Calculated properties

formula  case  functional  remark  result
α-cristobalite SiO2(101) with 4.9 single silanols per nm²  reaction O-Si(SiCl3)Cl2* + iPrOH → O-Si(SiCl3)Cl(OiPr)* + HCl (co-reactant's ligand exchange; following O-H* + Si2Cl6 → O-Si(SiCl3)Cl2* + HCl; the grafted Si is bonded to one O of the surface; SiCl3 = trichlorosilyl), 1.63 nm² cell  transition-state theory on HSE06-D3(BJ)//r2SCAN+rVV10 with a ωB97M-V cluster correction  r2SCAN+rVV10 missed its lab check on barriers; a higher saddle may lie on the way  log10(k<sub>f</sub>/s⁻¹) at 300 °C starting from the adsorbed pre-reaction complex 6.1; log10(k<sub>f</sub>/s⁻¹) at 400 °C starting from the adsorbed pre-reaction complex 6.9
β-Si<sub>3</sub>N<sub>4</sub>(0001) slab with 6.0 NH<sub>2</sub> and 6.0 NH surface sites per nm²  reaction N-H* + SiH3Me → N-SiH2Me* + H2 (first ligand exchange), 1.50 nm² supercell  transition-state theory on HSE06-D3(BJ)//r2SCAN+rVV10 with a CCSD(T) cluster correction  r2SCAN+rVV10 missed its lab check on barriers  log10(k<sub>f</sub>/s⁻¹) at 300 °C starting from the adsorbed pre-reaction complex -1.9; log10(k<sub>f</sub>/s⁻¹) at 400 °C starting from the adsorbed pre-reaction complex 0.0
Si(110), with one H on each top Si atom  etch step (*Si)(*SiH)2SiI + I(g) → (*SiH)2SiI2 + *Si• (I• breaking the Si-Si back bond), 1.25 nm² cell  transition-state theory on HSE06-D3(BJ)//r2SCAN+rVV10  this method missed its lab check on barriers; semilocal DFT tends to lower or remove radicals' barriers  log10 of the rate coefficient in s⁻¹ for crossing the activation barrier from the adsorbed state, 25 °C 0.0; log10 of the rate coefficient in s⁻¹ for crossing the activation barrier from the adsorbed state, 250 °C 5.6; log10 of the rate coefficient in s⁻¹ for crossing the activation barrier from the adsorbed state, 600 °C 8.6
hydroxylated α-phase Al<sub>2</sub>O<sub>3</sub>(0001) at 15.3 bridging OH per nm²  reaction O-H* + SiHMe3 → O-SiMe3* + H2 (first ligand exchange), 1.37 nm² supercell  transition-state theory on r2SCAN+rVV10  this method missed its lab check on barriers  log10(k<sub>f</sub>/s⁻¹) at 100 °C starting from the adsorbed pre-reaction complex -8.3; log10(k<sub>f</sub>/s⁻¹) at 200 °C starting from the adsorbed pre-reaction complex -3.8; log10(k<sub>f</sub>/s⁻¹) at 300 °C starting from the adsorbed pre-reaction complex -0.9; log10(k<sub>f</sub>/s⁻¹) at 400 °C starting from the adsorbed pre-reaction complex 1.2
clean Si(001)-2×1 covered by a two-atomic-layer Ge overlayer  reaction SiH3CH3(g) → SiH2CH3* + H* (dissociative adsorption) at the two atoms of one dimer (bare Ge and bare Ge), 2.36 nm² surface cell  transition-state theory on r2SCAN+rVV10  this method missed its lab check on barriers; a lower path may exist  lg(k/s⁻¹), adsorbed state → TS, at 800 °C 9.4; lg(k/s⁻¹), adsorbed state → TS, at 1000 °C 9.9
otherwise clean Ge(001)-2×1 under −1.5% in-plane strain  reaction SiH2Cl* → SiH2* + Cl* (decomposition of an adsorbed fragment; the group's Cl moves to a surface Ge atom that is three or more bonds from its site, and its Si atom bonds to a surface Ge atom that is two bonds from its site) at the two atoms of one dimer (Ge-SiH2Cl and Ge-Cl), 2.48 nm² surface cell  transition-state theory on RPBE//r2SCAN+rVV10  r2SCAN+rVV10 missed its lab check on barriers; a state with two lone dangling bonds may have a lower, spin-polarized form; the reference surface relaxed to a lower form  base-10 logarithm of the barrier-crossing rate constant in s⁻¹ at 300 °C 1.9; base-10 logarithm of the barrier-crossing rate constant in s⁻¹ at 400 °C 3.5; base-10 logarithm of the barrier-crossing rate constant in s⁻¹ at 500 °C 4.7